Computed values

Formula  Case  Theory  Remark  Splitting between the two highest valence bands at K [meV]  ΔV (electrostatic potential averaged over atomic sites, top layer − bottom layer) [mV]
SeWS/SWSe bilayer of Janus WSSe in the AbA BcB configuration  biaxial strain of +4%, stacking sequence read from the bottom up, capital letters denote anions  HSE06 on r2SCAN+rVV10 geometries  not checked against measurements  72  -67.5